DFT results

When CaLaPd (space group P21/c) is calculated with DFT-r2SCAN, the absolute value of eQV_zz/h at the lanthanum nucleus is 34.5 MHz, the highest nuclear quadrupole resonance frequency of lanthanum is 7.15 MHz, the palladium electric field gradient (V_zz) is -8.81 ×10²¹ V/m², the electric field gradient asymmetry η at the palladium nucleus is 0.97, the absolute value of eQV_zz/h at the palladium nucleus is 141 MHz and the highest nuclear quadrupole resonance frequency of palladium is 37.4 MHz.

When MgGa₂Se₄ (space group R-3m) is calculated with r2SCAN+rVV10, the hole eff. mass (ab plane) is 1.5 m₀.

We ran r2SCAN+rVV10 on C₃₅H₂₇N₃O₂ (space group C2) and found that its convex hull distance ΔE_hull is 208 meV/atom, its atomization energy per atom is 5.29 eV per atom and its ρ is 1.34 g/cm^3.

When Ho₂OsB₆ (space group Pbam) is calculated with DFT-r2SCAN, the shortest B–B bond length is 1.72 Å, the nearest-neighbour bond length d(Os–B) is 2.33 Å and the nearest-neighbour bond length d(Ho–B) is 2.59 Å.